Q: What does r2SCAN with HSE06 band edges give for a Li-on-Ge substitution in alpha-quartz GeO2 in P3121 (using elemental reference phases for the atomic chemical potentials) (remark: not checked against measurements)?
A: The energy of defect formation with the Fermi level at the gap centre is 6.33 eV and the most stable charge state with the Fermi level at midgap is -1 e.

Q: What does rev-vdW-DF2 with HSE06 band edges give for a Pb-on-Ti substitution in tetragonal BaTiO3 (using elemental reference phases for the atomic chemical potentials) (remark: the perfect host is probably unstable at 0 K; not checked against measurements)?
A: The energy of defect formation with the Fermi level at the gap centre is 7.73 eV and the most stable charge state with the Fermi level at midgap is 0.00 e.

Task: estimate the hybrid DFT (HSE06) result for a Hf-on-Ga substitution in cubic ordered Ga0.75Al0.25P in P-43m (ordered alloy, chemical potentials referenced to the elemental phases) (remark: a hybrid suits this metal reservoir poorly; not checked against measurements).
Answer: energy of defect formation with the Fermi level at the gap centre 0.65 eV, most stable charge state with the Fermi level at midgap 1 e, E_f(q = +1, EF = E_VBM) -0.49 eV and E_f(q = 0, EF = E_VBM) 1.12 eV

Q: What does rev-vdW-DF2 with HSE06 band edges give for Pd in an interstitial position in tetragonal ordered Ga0.5Al0.5Sb in P-4m2 (ordered alloy, chemical potentials referenced to the elemental phases) (remark: a lower state may be missing; not checked against measurements)?
A: The energy of defect formation with the Fermi level at the gap centre is 0.40 eV and the most stable charge state with the Fermi level at midgap is 0.00 e.